Calculated properties

rev-vdW-DF2 run on the reaction SiH3Cl* → SiH3* + Cl* on Co/Si-terminated CoSi(100) precovered with 13.7 Si per nm², 1.17 nm² cell finished: stretched Si-Cl bond length in the TS geometry (bond breaking) = 2.34 Å, imaginary frequency of the transition state (magnitude, rigid slab) = 136 cm^-1, q_Bader(ads) at the TS = -0.21 e, ΔE_ZPE‡ for the forward reaction = -0.02 eV